Simulation summary

AgCO₃ (space group #167), +2% isotropic strain within the (0001) plane by r2SCAN -> strain component in the direction normal to (0001) -3.094 %
LaAgSeSO₈ (space group #156), +1.2% isotropic strain within the (0001) plane by HSE06 -> strain component in the direction normal to (0001) -1.196 %
Co₂Pt (space group #164), -1% isotropic strain within the (0001) plane by PBEsol -> strain component in the direction normal to (0001) 0.678 %
Zn₂Hg₂SSe₃ (space group #156), +0.8% isotropic strain within the (0001) plane by HSE06 -> strain component in the direction normal to (0001) -0.543 %